{"formula": "Pd4CuSb", "sg": "No. 65", "xc": "DFT (r2SCAN)", "atomic volume [A^3/atom]": 15}
{"formula": "K4In2S5", "sg": "No. 2", "xc": "r2SCAN+rVV10", "atomic volume [A^3/atom]": 29}
{"formula": "Ca2IrAl3", "sg": "No. 194", "xc": "DFT (r2SCAN)", "atomic volume [A^3/atom]": 20}
{"formula": "BaBiAs", "sg": "No. 11", "xc": "r2SCAN+rVV10", "atomic volume [A^3/atom]": 34}
{"formula": "V2MoRu", "sg": "Fm-3m", "xc": "DFT (r2SCAN)", "atomic volume [A^3/atom]": 14}
{"formula": "GdFeGeO5", "sg": "No. 55", "xc": "r2SCAN+U", "atomic volume [A^3/atom]": 11}
{"formula": "CeEuAgSi3", "sg": "No. 69", "xc": "DFT (r2SCAN)", "atomic volume [A^3/atom]": 22}
{"formula": "AgMnPdO4", "sg": "No. 74", "xc": "r2SCAN+U", "atomic volume [A^3/atom]": 12}
{"formula": "UNi2Ru", "sg": "P4/mmm", "xc": "DFT (r2SCAN)", "atomic volume [A^3/atom]": 14}
{"formula": "Nb3Al2C", "sg": "No. 213", "xc": "DFT (r2SCAN)", "atomic volume [A^3/atom]": 15}
{"formula": "LaIr2Ga3", "sg": "No. 63", "xc": "DFT (r2SCAN)", "atomic volume [A^3/atom]": 18}
{"formula": "La2YPdPt2Sn3", "sg": "Amm2", "xc": "DFT (r2SCAN)", "atomic volume [A^3/atom]": 23}